At the HSEsol level, ScGaP2O8 (P-4, tetragonal) (under biaxial strain of -2% in the (001) plane) shows a computed Eg of 6.84 eV.
At the DFT-HSE06 level, LiNa2SbI6 (P4/m) shows a computed Eg of 0.47 eV.